Calculated properties

RPBE ΔSCF on r2SCAN+rVV10 geometries run on clean Ir(111), C atom (in C2H5; bonded to 3 H and C; one of 2 alike) of reacted GaEt3 (split into C2H5Ga (on Ir) and 2 × C2H5 (on Ir)), at a coverage of 0.98/nm² (remark: its lab check passed, but had no case like this; other products may be lower) finished: core-level C 1s binding energy (from the Fermi level, calibrated to one measured line) = 283.73 eV
r2SCAN ΔSCF on r2SCAN+rVV10 geometries run on bare monoclinic HfO2(-111), C atom (bonded to 3 H and C; one of 4 alike) of intact adsorbed Si(OEt)4, coverage 0.76 per nm² (remark: its lab check passed, but had no case like this) finished: core-level C 1s binding energy (from the vacuum level of the adsorbate-free surface, calibrated to one measured line) = 290.44 eV
TASK on r2SCAN+rVV10 geometries run on Pt(111)/wz-AlN(0001)/Pt(111) heterostructure under short-circuit conditions, 8 cation planes thick, fcc Pt strained to fit the film, abrupt single-domain model, with 1/3 N removed for each outermost cation at its top interface, at the bottom electrode (remark: the same calculation in r2SCAN+rVV10 missed its lab check; an electrode reconstructed; includes any change in the interface's bonding) finished: change in the electron barrier on polarization switching (pointing away from the electrode minus toward it) = -0.01 eV
ωB97X-D3(BJ) run on product complex of the vapor-phase ligand redistribution Ta(CH3)3I2 + Al(CH3)3 → Ta(CH3)4I + Al(CH3)2I, singlet state finished: entropy at 298 K and 1 bar relative to the separated reactants = -198.1 J/(mol K), I-Al distance (additional bond between the two reactants) = 2.62 Å, I-Al Mayer bond order (additional bond between the two reactants) = 0.64, total Hirshfeld charge on the first reactant's atoms = 0.15 e
rev-vdW-DF2 run on OH-terminated amorphous InGaZnO4 (6.9 OH nm⁻²), band of the bend of OH bonded to two Zn (mixed with the bend of OH bonded to Ga; the higher in wavenumber of 2 such; one mode per cell) at the reacting site before the step O-SiH2(NEt2)* + H2O → O-SiH2(OH)* + HNEt2 (earlier: SiH2(NEt2)2 binds at O-H and loses NEt2 as HNEt2), 1.2 nm² supercell (remark: not checked against measurements; one small patch, and a learned potential made the glass) finished: infrared intensity (per cell, field normal to the surface) = 1.0 km/mol
rev-vdW-DF2 run on monolayer WSe2 on bilayer MoSe2 with the bottom-to-top stacking sequence AbA BaB AcA, sites labeled bottom to top, uppercase for anions and lowercase for cations, strained to the same lattice parameter (remark: not checked against measurements; sensitive to the choice of valence shells) finished: interlayer binding energy (per interface) = 22.71 meV/Å²
LAK on r2SCAN geometries run on amorphous In-Ga-Zn oxide (In:Ga:Zn = 2:1:3), O atom (bonded to 1 In and 2 Ga; 2.95 Å from the defect) at an O vacancy (charge 0; the missing O was bonded to 1 In and 3 Zn; nearest metals In at 1.4 Å, Zn at 1.9 Å, Zn at 2.0 Å, Zn at 2.2 Å and Zn at 3.2 Å) (remark: such values missed their lab check; a learned potential made the glass) finished: quadrupole coupling C_Q of ¹⁷O = 4.12 MHz
DFT-PBEsol run on clean Rh(111), band of the symmetric N-H stretch of NH2 bonded to N and Rh (one mode per cell) at the reacting site after the step N2H4 → NHNH2* + H* (N2H4 dissociates at a bond to H), 1.0 nm² supercell (remark: the product may have lower forms) finished: mean length of the stretching bonds = 1.031 Å
DFT (r2SCAN) run on IrAl [Pm-3m], Fe on Al's site (remark: not checked against measurements; the ideal crystal is unstable in this method) finished: solution energy (against bulk Fe and bulk Al) = 1.64 eV
BEEF-vdW on rev-vdW-DF2 geometries run on bare Ni(111), ordered monolayer of the amine C4H11N (R-NH2 → RNH2*, R = butyl), 5.5 molecules per nm², 2 per cell (remark: this kind of calculation missed its lab check; such changes were mostly too negative) finished: change in work function on coating = -3.29 eV
G0W0@ωB97X-D3(BJ)//ωB97X-D3(BJ) run on gaseous SOF, name: fluorooxosulfur (remark: not checked against measurements) finished: binding energy of occupied level 1 (counted from the highest, with levels of like energy grouped) = 10.1 eV, binding energy of occupied level 2 (counted from the highest, with levels of like energy grouped) = 13.1 eV, binding energy of occupied level 3 (counted from the highest, with levels of like energy grouped) = 13.5 eV, binding energy of occupied level 4 (counted from the highest, with levels of like energy grouped) = 14.0 eV, binding energy of occupied level 5 (counted from the highest, with levels of like energy grouped) = 14.7 eV, binding energy of occupied level 6 (counted from the highest, with levels of like energy grouped) = 15.1 eV
rev-vdW-DF2 run on atomic N on the Si/Ti-terminated Ti5Si3(0001) surface, the most weakly bound atom of an adsorbed layer of 10.4 N atoms/nm² (5 per cell), with the others left on the surface, most stable site (remark: metastable, as a structure with one of the layer's atoms under the surface lies lower) finished: vibrational frequency of N in the fixed host (lowest of three modes) = 428 cm⁻¹, vibrational frequency of N in the fixed host (middle of three modes) = 601 cm⁻¹, vibrational frequency of N in the fixed host (highest of three modes) = 753 cm⁻¹
hybrid DFT (HSE06) run on alpha-aluminium oxide, Zn_Al–Zn_Al pair, charge 0, spin 1, about Ci symmetry, nucleus: O with 3 Al at 1.85 to 1.93 Å and 1 Zn at 2.10 Å, 2.51 Å from the atom with the most spin, mean of 2 alike (remark: HSE06, which gave the structure, may spread the hole too far) finished: net p spin on the atom (in its PAW sphere) = 0.063 electrons
PBEsol on HSE06 geometries run on 4H-carborundum, Sc_Si–F_i pair, 4H polytype, charge -1, spin 1/2, on the quasi-cubic site of Si, about C1 symmetry, nucleus: F with 3 Si at 1.88 to 2.14 Å and 1 Sc at 2.11 Å, part of the defect, 2.21 Å from the atom with the most spin (remark: this charge is never the stable one; in a test radical the isotropic part was over 25% off the all-electron value) finished: isotropic ¹⁹F hyperfine coupling a = 16.2 MHz, axial ¹⁹F hyperfine coupling b (A∥ = a + 2b) = 37.8 MHz
LC-ωPBE-D3(BJ)/SMD//B3LYP-D4 run on the aqueous cleavage of the Zr-O bond of ZrF3-OZr(OH)3 (a cluster model of ZrO2) by HF with H3O⁺, 3 further explicit waters, etchant at 1 mol/L, its parts already together, a path on which the metal first binds the new group (remark: this method missed its lab check; the change with temperature is unreliable; the metal has fewer neighbors than in many solids, so may react far more easily than its film; the metal may hold too few waters; ωB97M-V's barriers on metals are below measured ones; forms with a further bridge, which can be much lower, were left out) finished: log10 of the Eyring rate per bond in s⁻¹ (80 °C, 1 mol/L of preassociated etchant) = 6.4
DFT-PBEsol run on OH-terminated amorphous SiO2 (4.1 OH nm⁻²), band of the Si-O stretch of O bonded to Hf and Si (one mode per cell) at the reacting site before the step O-H* + (O)2Hf(NEtMe)2* → (O)3Hf(NEtMe)* + HNEtMe (earlier: Hf(NEtMe)4 binds at O-H and loses NEtMe as HNEtMe, then the grafted group loses NEtMe as HNEtMe to another O-H), 1.5 nm² supercell (remark: one small patch, and a learned potential made the glass) finished: mean length of the stretching bonds = 1.623 Å
harmonic transition-state theory on r2SCAN+rVV10//rev-vdW-DF2 run on the reaction Cu(P(CH3)3)(acac)* → Cu(CH3C(O)CHC(CH2)O)(P(CH3)3)* + H* on Al/Cu-terminated η2-CuAl(001) (axes b < c < a), acac: acetylacetonate (remark: the same calculation in rev-vdW-DF2 missed its lab check on barriers) finished: log10 of the forward rate constant in s⁻¹ (200 °C) = 5.3, log10 of the forward rate constant in s⁻¹ (300 °C) = 6.4, log10 of the forward rate constant in s⁻¹ (400 °C) = 7.2, log10 of the reaction probability per collision from the gas (300 °C) = 0.0
PBEsol on HSE06 geometries run on hexagonal lanthanum(III) oxide, Fe_La defect, charge +2, spin 7/2, about Cs symmetry, nucleus: La with 8 O at 2.35 to 2.85 Å, 4.2 Å from the atom with the most spin (remark: hardly checked against measurements for such a metal; not a gapped ground state in this method; the isotropic part lacks core polarization) finished: isotropic ¹³⁹La hyperfine coupling a = -2.51 MHz, axial ¹³⁹La hyperfine coupling b (A∥ = a + 2b) = -0.04 MHz
DFT (r2SCAN) run on B_i at the t-MoSi2(110)/Ti(0001) commensurate interface, 1 solute per 0.71 nm², 4:9 surface unit cell match, twist angle 0.1°, Ti strain 2.8% and 2.5% (remark: this method missed its lab check; an idealized interface, with no sites tried inside the Ti; a lower, rearranged form isn't counted; the conductor would break within itself first) finished: Rice-Wang change in the work of separation per solute atom (negative if embrittling) (solute on the Ti fracture surface) = -0.36 eV, change in the work of separation per area (solute on the Ti fracture surface) = -0.08 J/m²
r2SCAN+rVV10//rev-vdW-DF2 run on adsorbed SiF on Pt(111) (remark: the same calculation in rev-vdW-DF2 missed its lab check) finished: formation energy (against HF(g), SiH4(g) and H2(g)) = -3.87 eV
r2SCAN+rVV10 run on initially clean GaAs(110) with 6.7 adsorbed HCl molecules per nm², surface unit cell of 1.35 nm² (remark: a rebuilt layer, which a real surface needn't reach) finished: mean Bader charge before the modification (lifted surface Ga bonded to 1 Cl of the added atoms) = 0.68 e, mean Bader charge after the modification (lifted surface Ga bonded to 1 Cl of the added atoms) = 1.05 e, mean length of the intact back bonds to As before the modification (lifted surface Ga bonded to 1 Cl of the added atoms) = 2.417 Å, mean length of the intact back bonds to As after the modification (lifted surface Ga bonded to 1 Cl of the added atoms) = 2.447 Å
r2SCAN ΔSCF on r2SCAN+rVV10 geometries run on bare (0001) face of beta-Si3N4, Si atom (in C8H19N2Si; bonded to H and 2 N, and to N of the surface) of reacted SiH2(NHtBu)2 (split into C8H19N2Si (on N and Si), H (on Si) and 2 × H (on N)), at a coverage of 0.67/nm² (remark: not checked against measurements; the surface is metastable, as it has a lower form; other products may be lower) finished: core-level Si 2p3/2 binding-energy shift (relative to Si bonded to 2 H and 2 N in gaseous SiH2(NHtBu)2) = 0.83 eV, initial-state part of the Si 2p3/2 shift (relative to Si bonded to 2 H and 2 N in gaseous SiH2(NHtBu)2) = 2.33 eV, final-state (screening) part of the Si 2p3/2 shift (relative to Si bonded to 2 H and 2 N in gaseous SiH2(NHtBu)2) = -1.50 eV
optB88-vdW//rev-vdW-DF2 run on reaction chd* → cyclo[CH2CHCHCHCHCH]* + H* on Ru(0001) precovered with 1.3 cod per nm², 1.59 nm² cell, chd: 1,3-cyclohexadiene, cod: 1,5-cyclooctadiene (remark: the same calculation in rev-vdW-DF2 missed its lab check on clean surfaces' barriers; an adsorbed state may be short-lived) finished: activation barrier from the adsorbed reactant = 0.08 eV
LAK on r2SCAN geometries run on amorphous mixed oxide of indium, gallium and zinc in the atomic proportions 2:3:1, In atom (neighbours O at 2.13, 2.14, 2.15, 2.19, 2.25 and 2.41 Å; nearest metal Ga at 3.15 Å; 2.79 Å from the defect) at interstitial H (charge +1; as a hydroxyl; nearest metals Ga at 2.5 Å, In at 2.6 Å, Zn at 2.7 Å, In at 2.8 Å and Ga at 2.8 Å) (remark: such values missed their lab check, which had only other elements; a learned potential made the glass) finished: quadrupole coupling C_Q of ¹¹⁵In = -121 MHz, field-gradient asymmetry η = 0.81